DFT results

When tetragonal zirconium technetium oxide ZrTcO₄ (space group P4̄2₁m) is calculated with DFT-r2SCAN, the V/N is 12.0 Å3/atom.

When monoclinic copper zirconium molybdenum nitride CuZr₂MoN₄ (space group P2₁/m) is calculated with DFT-r2SCAN, the magnetic moment is 0.00 Bohr magnetons per atom.

We ran DFT-r2SCAN on orthorhombic strontium molybdenum oxide SrMo₂O₅ (space group Pmma) and found that its calculated VBM–CBM gap is 0.00 eV.

When RaCu2O3 (space group I41/amd) is calculated with r2SCAN+U, the calculated VBM–CBM gap is 1.38 eV.